First-principles data

According to mBEEF, intermetallic LaAuGa3 [I4mm] has an electronic DOS in a window of about ±0.2 eV centered on the Fermi energy of 0.255 states/eV per atom.
According to PBEsol, potassium sodium bismuth oxide (KNa2BiO4) [I-42m] has a harmonic mean of the directional hole effective masses of 1.399 mₑ, a Hill-averaged shear modulus G_H of 13.29 GPa, a Young's modulus (Voigt–Reuss–Hill average) of 35.37 GPa, an elastic tensor component C11 of 88.56 GPa and an elastic tensor component C12 of 25.39 GPa.
At the PET-OMat-S (machine-learned potential) level, intermetallic Pt7Ag [Fm-3m] shows a softest optical mode frequency at q = 0 (negative if unstable) of 80.36 1/cm.
According to OFR2, B2NAs [Pmn2_1] has an electronic DOS in a window of about ±0.2 eV centered on the Fermi energy of 0.033 states/eV per atom.
At the LDA+SOC level, intermetallic Cu3Sn [P6_3/mmc] (+3% biaxial strain in the (11-20) plane, other dimensions held) shows an electronic DOS in a window of about ±0.2 eV centered on the Fermi energy of 0.294 states/eV per atom.
According to SevenNet-0 (machine-learned potential), scandium indium carbide (Sc2InC) [R-3m] has a heat of formation of -0.61 eV atom⁻¹.
At the HSE06 level, AuAs3O8 [C2/m] shows an electron band mass of 0.50 mₑ.
According to PBEsol, intermetallic IrPtAl4 [C2/m] has a K_0 of 175 GPa.